Computed values

[evGW0] Cl7Cs3Mg2 [I4/mmm]: calculated E_gap = 8.3 eV
[HSEsol] rhombohedral CuLaO3: calculated E_gap = 1.7 eV
[HSE06] monoclinic AlNbO4: calculated E_gap = 5.1 eV
[r2SCANh] B16CdCo7O32 [C2]: calculated E_gap = 3.2 eV